{"formula": "adsorbed Cl atom on Ni/Si-terminated NiSi(111) in the presence of preadsorbed Si (13.0 atoms nm⁻²)", "case": "surface cell area 1.16 nm²", "xc": "RPBE//rev-vdW-DF2", "remark": "the same calculation in rev-vdW-DF2 missed its lab check on clean surfaces", "adsorption energy (negative if bound) [eV]": -3.20, "change in adsorption energy from the clean surface (positive if weaker) [eV]": 0.25}
{"formula": "BMe3 adsorbed on hydroxylated anatase TiO2(001), with 4.7 terminal OH per nm²", "case": "coverage 0.78 per nm², intact", "xc": "r²SCAN+rVV10", "remark": "not checked against measurements; the real surface's reconstruction is left out", "adsorption energy (negative if bound) [eV]": -0.51}
{"formula": "SiH(NMe2)3 adsorbed on bare Ti(0001)", "case": "undissociated, 0.84 molecules/nm²", "xc": "vdW-DF2", "remark": "the same calculation in r2SCAN+rVV10 missed its lab check; at best metastable, as a reacted form is lower in r2SCAN+rVV10", "adsorption energy (negative if bound) [eV]": -0.92}
{"formula": "atomic H/Cu(100), clean surface", "case": "0.99 adsorbates per nm²", "xc": "r²SCAN+rVV10", "remark": "this method missed its lab check", "adsorption energy (negative if bound) [eV]": -2.65, "adsorption energy (against half a free H2 molecule) [eV]": -0.32}
{"formula": "2,2,6,6-tetramethyl-3,5-heptanedione (enol) adsorbed on bare W(110)", "case": "coverage 0.67 per nm², intact", "xc": "r²SCAN+rVV10", "remark": "this method missed its lab check", "adsorption energy (negative if bound) [eV]": -3.15}
{"formula": "HBr(ads) on freestanding ML-MoS₂", "case": "undissociated, 0.72 molecules/nm²", "xc": "rev-vdW-DF2//r²SCAN+rVV10", "remark": "not checked against measurements", "adsorption energy (negative if bound) [eV]": -0.18}
{"formula": "AsH3 adsorbed on bare Cu2O(111)", "case": "coverage 0.81 per nm², intact", "xc": "RPBE-D3//r²SCAN+rVV10", "remark": "not checked against measurements; distant slab atoms move, so it may depend on the cell's size; the surface is metastable, as it has a lower form", "adsorption energy (negative if bound) [eV]": -1.31}
{"formula": "MoCl₄ on Mo(110) with 10.7 preadsorbed Si atoms per nm²", "case": "surface cell area 1.12 nm²", "xc": "r²SCAN+rVV10//rev-vdW-DF2", "remark": "the same calculation in rev-vdW-DF2 missed its lab check on clean surfaces", "adsorption energy (negative if bound) [eV]": -2.47}
{"formula": "Si₂H₆(ads) on TiSi₂(111) (C54 phase, Si-terminated, precovered with N(CH₃)₂ at 3.7 × 10¹⁴ cm⁻²)", "case": "surface cell area 1.36 nm²", "xc": "rev-vdW-DF2", "remark": "this method missed its lab check on clean surfaces; an adsorbed state may be short-lived; it may split as it lands", "adsorption energy (negative if bound) [eV]": -0.33}
{"formula": "adsorbed Br₂ on a fluorinated monoclinic HfO₂ (-111) surface carrying 18.3 F atoms per nm²", "case": "undissociated, 0.76 molecules/nm²", "xc": "RPBE-D3//r²SCAN+rVV10", "remark": "not checked against measurements; the surface is metastable, as it has a lower form", "adsorption energy (negative if bound) [eV]": -0.22}
{"formula": "H2O adsorbed on hydroxylated α-Al2O3(0001), with 5.1 terminal OH and 5.1 bridging OH per nm²", "case": "coverage 0.73 per nm², intact", "xc": "HSE06-D3//r²SCAN+rVV10", "remark": "not checked against measurements", "adsorption energy (negative if bound) [eV]": -0.97}
{"formula": "atomic I adsorbed on Al/Ni-terminated NiAl(110) precovered with 3.2 I per nm²", "case": "surface cell area 0.94 nm²", "xc": "r²SCAN+rVV10//rev-vdW-DF2", "remark": "the same calculation in rev-vdW-DF2 missed its lab check on clean surfaces", "adsorption energy (negative if bound) [eV]": -2.97, "change in adsorption energy from the clean surface (positive if weaker) [eV]": -0.07}
{"formula": "atomic N adsorbed on α-cristobalite SiO2(101) with 4.9 F per nm²", "case": "0.61 adsorbates per nm²", "xc": "HSE06-D3//r²SCAN+rVV10", "remark": "not checked against measurements; at best metastable, as a reacted form is lower in r2SCAN+rVV10; a bond of the surface opens", "adsorption energy (negative if bound) [eV]": -0.21, "adsorption energy (against half a free N2 molecule) [eV]": 4.70}
{"formula": "atomic F adsorbed on Si(100)-(2×1), with one F on each dimer atom", "case": "coverage 0.85 per nm²", "xc": "RPBE-D3//r²SCAN+rVV10", "remark": "not checked against measurements; a bond of the surface opens", "adsorption energy (negative if bound) [eV]": -3.81, "adsorption energy (against half a free F2 molecule) [eV]": -2.83}
{"formula": "AlCl/CoAl(110) with mixed Al/Co termination", "xc": "r²SCAN+rVV10//rev-vdW-DF2", "remark": "the same calculation in rev-vdW-DF2 missed its lab check; the slab's lower magnetic state isn't used", "adsorption energy (negative if bound) [eV]": -3.54, "formation energy (against Al(s), HCl(g) and H2(g)) [eV]": -2.77}
{"formula": "Al(Me-amd)(C2H5)2 adsorbed on Al/Sc-terminated Al3Sc(111)", "case": "Me-amd: N,N'-dimethylacetamidinate", "xc": "RPBE//rev-vdW-DF2", "remark": "the same calculation in rev-vdW-DF2 missed its lab check", "adsorption energy (negative if bound) [eV]": 0.47, "formation energy (against Al(s), CH4(g), NH3(g) and H2(g)) [eV]": 8.03}